compound & system & method & remark & shortest of the 4 reacting Hf–O distances at the transition state [Å] & longest reacting Hf–O distance at the TS (of 4) [Å] \\
\hline
non-crystalline HfO2 with 6.7 surface OH groups per square nanometer & reaction [C5H7O2]* + Hf(OtBu)4 → OtBu* + [C5H7O2]Hf(OtBu)3* (Hf(OtBu)4 = tetrakis(tert-butoxo)hafnium) at a full inhibitor layer of acetylacetone (enol) (bound by Hacac + OH* → C5H7O2* + H2O; 3.3 per nm²), 1.19 nm² cell & r²SCAN+rVV10 & an unconfirmed saddle; one patch of a glass that a learned potential made & 2.04 & 3.52 \\